Computed values

r2SCAN predicts that MgZn3As3 (Imm2) has an average volume per atom of 21.1 A^3/atom. r2SCAN predicts that NiSn2 (Fm-3m) has a mass density of 8.17 g cm⁻³, an E_compound − E_competing phases of 11 meV per atom, a cohesive energy (E_coh) of 3.85 eV per atom and a D(EF) of 0.37 per eV per atom. r2SCAN predicts that NaPd4 (121) (I4/m) has an E_surf of 1.05 J m⁻². HSE06 predicts that NaBeAlTe3 (C2/c) has a calculated energy band gap of 2.52 eV.